Sc3NbCN3 (space group #217) | r²SCAN | density: 5.17 g/cm³ | cohesive energy: 6.80 eV/atom | states at Fermi level: 0.233 per eV per atom
barium yttrium germanide (BaYGe) (space group #129) | r²SCAN | density: 4.99 g/cm³ | cohesive energy: 4.03 eV/atom | states at Fermi level: 0.246 per eV per atom
thallium magnesium indium sulfide (TlMg4In7S16) (space group #10) | r²SCAN | density: 4.28 g/cm³ | energy above competing phases: 24 meV/atom | cohesive energy: 3.59 eV/atom
hafnium tin sulfide (HfSnS3) (space group #62) | r²SCAN | density: 5.29 g/cm³ | energy above competing phases: -15 meV/atom | cohesive energy: 4.99 eV/atom [expt.: density = 5.578 g/cm³ (orthorhombic, calculated from X-ray cell)]
Bi3SeBr7 (space group #156) | r²SCAN | density: 5.28 g/cm³ | energy above competing phases: 6 meV/atom | cohesive energy: 2.48 eV/atom
chopinite magnesium phosphate (space group #14) | r²SCAN | density: 3.06 g/cm³ | energy above competing phases: -51 meV/atom | cohesive energy: 5.52 eV/atom [expt.: density = 2.76 g/cm³ (farringtonite, calculated from X-ray cell)]
hafnium gold carbide (Hf2AuC) (space group #59) | r²SCAN | density: 14.37 g/cm³ | energy above competing phases: 83 meV/atom | cohesive energy: 6.70 eV/atom | states at Fermi level: 0.57 per eV per atom
Mn15O16 (space group Cmmm) | r²SCAN+U | density: 5.19 g/cm³ | energy above competing phases: 16 meV/atom
barium molybdenum nitride (BaMo3N6) (space group #189) | r²SCAN | density: 5.72 g/cm³ | energy above competing phases: 292 meV/atom | cohesive energy: 5.15 eV/atom | states at Fermi level: 0.69 per eV per atom
Li2FeAlO4 (space group C2221) | r²SCAN+U | density: 3.03 g/cm³ | energy above competing phases: 44 meV/atom
greenockite (cadmium sulfide) | r²SCAN+rVV10 | density: 4.79 g/cm³ | energy above competing phases: -395 meV/atom | cohesive energy: 2.99 eV/atom [expt.: density = 4.82 g/cm³ (300 K), cohesive energy = 2.85 eV per atom (Born-Haber cycle)]
bismuth tungsten oxide (Bi6WO12) (space group #148) | r²SCAN+rVV10 | density: 9.38 g/cm³ | energy above competing phases: 16 meV/atom | cohesive energy: 4.64 eV/atom
AuHf30SbC15Br29 (space group Cm) | r²SCAN | density: 7.85 g/cm³ | cohesive energy: 5.89 eV/atom | states at Fermi level: 0.09 per eV per atom
Mg3In2Ge3Te9 (space group #156) | r²SCAN+rVV10 | density: 5.41 g/cm³ | cohesive energy: 3.05 eV/atom | states at Fermi level: 0.273 per eV per atom
titanium copper phosphide (Ti2Cu2P3) (space group #194) | r²SCAN | density: 5.08 g/cm³ | cohesive energy: 4.69 eV/atom | states at Fermi level: 0.368 per eV per atom
GeSi2N4 (space group #6) | r²SCAN | density: 3.98 g/cm³ | cohesive energy: 5.50 eV/atom